| formula | system | functional | shortest O_ads–Nb_surf bond distance [angstrom] | largest O-H bond length change upon adsorption [angstrom] |
|---|---|---|---|---|
| OH/Nb(110), clean surface | coverage 0.81 per nm², intact | r2SCAN+rVV10 | 2.20 | -0.009 |